hybrid DFT (HSE06) run on ZnHfN2 in P3m1, #156 finished: calculated band gap = 3.02 eV
DFT-PBEsol run on Co3Ag2Cu in C2/m, on the lattice of Co3Ag2Al finished: density of electronic states g(E) within roughly 0.2 eV on either side of the Fermi level = 0.877 states/eV per atom, spin polarization near the Fermi level = -65.35 %, maximum spin magnetic moment on a single atom = 1.740 Bohr magnetons
PET-OMat-S (machine-learned potential) run on Ca2InGaN2 in P4mm, at 9 GPa finished: lowest Γ-point phonon frequency excluding acoustic modes (imaginary reported as negative) = 119.4 cm-1
hybrid DFT (HSE06) run on CaNi2PdZn2 in P-3m1 finished: enthalpy of formation = -0.29 eV atom⁻¹